formula; system; method; remark; C_Q(¹⁷O) [MHz]; ηQ
amorphous InGaZnO4 of low density (5.24 g/cm³); O atom (bonded to 1 Ga and 2 Zn at 1.82 to 1.96 Å), defect-free, quenched sample 7; r2SCAN; "such values missed their lab check; a learned potential made the glass"; 3.59; 0.39